| Compound | Space group | Case | Theory | Remark | Result |
|---|---|---|---|---|---|
| Ba1 Te6 Zr1 | Amm2 | free-standing 2D crystal, 2 layers | DFT (LDA) | doubtful | N(E) within ~0.2 eV of E_F 0.394 states/eV per atom |
| Ge1 Si1 W1 | I4mm | (110) surface plane, 11.5 Å film | rSCAN | - | N(E) within ~0.2 eV of E_F 0.555 states/eV per atom |
| Fe2CoAg | Pmmm | (110) surface, 4.3 Å film | DFT-PBE | - | N(E) within ~0.2 eV of E_F 1.075 states/eV per atom; spin polarisation near the Fermi level -72.30 %; max. atomic spin moment m_s 2.820 μB |
| Al2 Co1 Ru1 | P2_1 | (100) surface plane, 9.3 Å film | DFT-PBE | - | N(E) within ~0.2 eV of E_F 1.229 states/eV per atom |
| As1 Ce1 Ni1 | P6_3/mmc | (11-20) surface plane, 6.1 Å film | DFT-PBEsol | doubtful | N(E) within ~0.2 eV of E_F 2.094 states/eV per atom; spin polarisation near the Fermi level 71.08 % |
| B32 NaTl | - | - | AM05 | - | N(E) within ~0.2 eV of E_F 0.328 states/eV per atom; Fermi-surface average of v_F 7.163 10⁵ m/s |
| ordered W0.5Mo0.5Si2 | - | (100)-oriented film, about 8 Å thick ({001} on the underlying tetragonal axes), with As for the outermost Si | DFT (LDA) | - | N(E) within ~0.2 eV of E_F 0.741 states/eV per atom |
| RuNiGe4 | R-3m | (11-20) surface, 4.1 Å film | DFT-PBEsol | - | N(E) within ~0.2 eV of E_F 0.462 states/eV per atom |
| Ge1 Si1 Ti1 | F222 | (110) surface plane, 6.3 Å film | DFT-PBEsol | - | N(E) within ~0.2 eV of E_F 0.488 states/eV per atom |
| hcp Y | P6_3/mmc | (10-11) surface plane, 13.6 Å film | DFT-r2SCAN | - | N(E) within ~0.2 eV of E_F 1.994 states/eV per atom |
| hexagonal close-packed Re | - | - | DFT-PBEsol | - | N(E) within ~0.2 eV of E_F 0.780 states/eV per atom |
| Al2 La1 Pd2 | P4/nmm | - | DFT-PBE | - | N(E) within ~0.2 eV of E_F 0.761 states/eV per atom |